PBE run on ordered PdNiGe₀.₅Si₁.₅ (Pm), shear strain of +1.5% between the [010] and [100] directions finished: electronic density of states near the Fermi level (within about 0.2 eV) = 0.298 states/eV per atom, strain energy per atom = 0.877 meV atom⁻¹, shear stress = 1.332 GPa
rev-vdW-DF2 run on F3 N3 Re2 (C2) (remark: doubtful) finished: electronic density of states near the Fermi level (within about 0.2 eV) = 0.124 states/eV per atom
PBEsol+D3(BJ) run on AgBiGe2P4 (I-4), +1% biaxial strain in the (001) plane finished: electronic density of states near the Fermi level (within about 0.2 eV) = 0.167 states/eV per atom
revTPSS run on LaScNiO₄ (lanthanum scandium nickel oxide) (I4mm), pressurized to 6 GPa finished: electronic density of states near the Fermi level (within about 0.2 eV) = 0.267 states/eV per atom, degree of spin polarisation around EF = -63.11 %, maximum local spin moment = 0.331 Bohr magnetons